First-principles data

MnPtNi2 (Pmm2), -2.4% biaxial strain in the (010) plane by PW91 => net spin moment 1.2 Bohr magnetons per atom
L12 FeNi3 (#221) by DFT-PBEsol => net spin moment 1.2 Bohr magnetons per atom; vs lab value: saturation moment per atom = 1.2 μB (Cu3Au type, 0 K, ordered state)
N2VZr (#123) by DFT-PBE => net spin moment 0.3 Bohr magnetons per atom
Cr2Fe2O7 (#12) by DFT (r2SCAN) => net spin moment 1.3 Bohr magnetons per atom